Within HSE, the Ta_Hf–Zr_Hf complex in ferroelectric orthorhombic HfO₂ (charge -1, spin 1, about C1 symmetry, nucleus: Hf with 7 O at 2.05 to 2.22 Å, 3.46 Å from the atom with the most spin) (remark: the electron may be partly the host's own) is found to have a spin density integrated over the atom's Voronoi cell of 0.011 electrons, a spin-up minus spin-down s occupation in the atom's PAW sphere of 0.001 electrons and a d-projected spin magnetization within the atom's PAW sphere of 0.010 electrons.
Within PBEsol on HSE06 geometries, the Be_C defect in 4H-SiC (4H polytype, charge +3, spin 1/2, on the quasi-cubic site of C, about C1 symmetry, nucleus: Si with 3 C at 1.85 to 1.88 Å, with the most spin) is found to have a spin density integrated over the atom's Voronoi cell of 0.196 electrons.